formula; symmetry; case; functional; remark; result
Al2InNP2; Pm; -; TPSS; doubtful: the gap is so narrow that the bands may be inverted; hole effective mass m_h* harmonically averaged over directions 0.479 m0
(100) MnP-type chromium monophosphide surface; -; 7.9 Å thick; DFT-r2SCAN; doubtful; E_vac − E_F 4.96 eV